At the r²SCAN+rVV10 level, Rb2TcBrCl5 (I4mm) shows a ΔE to next VB (same spin) of 0.00 eV.
At the r²SCAN+U level, FrGdMo2O8 (P2/c) shows a ΔE to next VB (same spin) of 0.00 eV.
At the r²SCAN+rVV10 level, RbRuS2 (C2/c) shows a ΔE to next VB (same spin) of 0.27 eV.
According to r²SCAN+rVV10, KGdCl4 (P-1) has a ΔE to next VB (same spin) of 0.00 eV.
According to r2SCAN, LaRuSbO6 (P312) has a ΔE to next VB (same spin) of 0.65 eV.
According to r²SCAN+U, SrCaCoF6 (P-31c) has a ΔE to next VB (same spin) of 0.00 eV and an energy offset to the valence-band maximum of the other spin channel of 0.89 eV.
According to r²SCAN+rVV10, TlPuS2 (R-3m) has a ΔE to next VB (same spin) of 0.50 eV.
At the r²SCAN+rVV10 level, CsCrP2Se5S2 (C2) shows a ΔE to next VB (same spin) of 0.10 eV.
According to r2SCAN, Rb2ScPuO6 (Fm-3m) has a ΔE to next VB (same spin) of 0.00 eV.
At the r²SCAN+U level, BaNi3(P2O7)2 (P2_1/c) shows a ΔE to next VB (same spin) of 0.08 eV.
According to r²SCAN+rVV10, FrFeS2 (C2/c) has a ΔE to next VB (same spin) of 0.06 eV.
At the r²SCAN+U+rVV10 level, RbVCl3 (P6_3/mmc) shows a ΔE to next VB (same spin) of 0.00 eV.
At the r²SCAN+U+rVV10 level, Sr2MnBr6 (P2_1/c) shows a ΔE to next VB (same spin) of 0.10 eV.
According to r²SCAN+U, FeGeMoO6 (P42nm) has a ΔE to next VB (same spin) of 0.00 eV.
According to r2SCAN, Mg2InIrO6 (R3) has a ΔE to next VB (same spin) of 0.26 eV.
At the r²SCAN+rVV10 level, TlAuUS3 (Cmcm) shows a ΔE to next VB (same spin) of 0.00 eV.
At the r²SCAN+U level, CaY2MoO6 (P1) shows a ΔE to next VB (same spin) of 0.01 eV.
According to r²SCAN+rVV10, C14H12Cl2CuN4S2 (P2_1) has a ΔE to next VB (same spin) of 0.01 eV.
At the r2SCAN level, RaIr2O6 (P-31m) shows a ΔE to next VB (same spin) of 0.25 eV.
At the r²SCAN+rVV10 level, HgFe2S2 (I4/mmm) shows a ΔE to next VB (same spin) of 0.51 eV.
At the r2SCAN level, LiURuO6 (P-31c) shows a ΔE to next VB (same spin) of 0.03 eV.
At the r²SCAN+U level, Na2MnSi2O6 (Pnnm) shows a ΔE to next VB (same spin) of 0.25 eV.
At the r²SCAN+U level, Co7O2(AsO6)(AsO4) (Imma) shows a ΔE to next VB (same spin) of 0.05 eV.
At the r²SCAN+U level, MnGa2TeO8 (Cmmm) shows a ΔE to next VB (same spin) of 0.36 eV.